DFT results

r2SCAN run on ordered Zr0.5Ti0.5In0.5Al0.5 in No. 99 finished: density of states at the Fermi energy = 0.72 per eV per atom
r2SCAN run on Ag1 Au2 Y1 Zn2 in No. 164 finished: density of states at the Fermi energy = 0.37 per eV per atom
r2SCAN run on Ga1 Mo1 Sc1 in No. 74 finished: density of states at the Fermi energy = 0.65 per eV per atom
r2SCAN run on Ag4 Sc3 Sn4 in No. 71 finished: density of states at the Fermi energy = 0.26 per eV per atom